formula; space group; theory; N(E_F) with SOC [per eV per atom]; atomisation energy per atom including spin-orbit effects [eV per atom]
IrRu5; #189; r2SCAN; 0.72; 6.19